cubic AsGa, Fe<sub>i</sub> center, charge +2, spin 2, about C3v symmetry, nucleus: Fe with 4 As at 2.48 to 2.61 Å and 6 Ga at 2.86 to 3.00 Å, part of the defect and with the most spin
functional: PBEsol on HSE06 geometries
remark: transition-metal guests' couplings missed their lab check; the orbital term is left out, and may be large
isotropic ⁵⁷Fe hyperfine coupling a: -9.15 MHz
axial ⁵⁷Fe hyperfine coupling b (A∥ = a + 2b): -2.45 MHz

C [Fd-3m], Fe on C's site, charge -1, spin 1/2, about C3v symmetry, nucleus: Fe with 4 C at 1.75 Å, part of the defect and with the most spin
functional: PBEsol on HSE06 geometries
remark: transition-metal guests' couplings missed their lab check; the orbital term is left out, and may be large
isotropic ⁵⁷Fe hyperfine coupling a: 1.92 MHz
axial ⁵⁷Fe hyperfine coupling b (A∥ = a + 2b): 19.8 MHz

β-Ga<sub>2</sub>O<sub>3</sub>, nearest-neighbor Fe<sub>Ga</sub>–Al<sub>Ga</sub> pair, charge +1, spin 2, on the Ga site with 6 O at a mean 2.00 Å and the Ga site with 6 O at a mean 2.00 Å, about C1 symmetry, nucleus: Fe with 6 O at 1.86 to 2.18 Å, part of the defect and with the most spin
functional: r²SCAN on HSE06 geometries
remark: transition-metal guests' couplings missed their lab check; the ground state is unsure; the orbital term is left out, and may be large
isotropic ⁵⁷Fe hyperfine coupling a: -13.5 MHz
axial ⁵⁷Fe hyperfine coupling b (A∥ = a + 2b): 3.66 MHz

cubic Y2O3 [Ia-3], Fe on Y's site, charge -1, spin 2, on the Y site with 6 O at a mean 2.28 Å, about Ci symmetry, nucleus: Fe with 6 O at 2.22 to 2.31 Å, part of the defect and with the most spin
functional: PBEsol on HSE06 geometries
remark: transition-metal guests' couplings missed their lab check; the orbital term is left out, and may be large
isotropic ⁵⁷Fe hyperfine coupling a: -19.3 MHz
axial ⁵⁷Fe hyperfine coupling b (A∥ = a + 2b): -4.96 MHz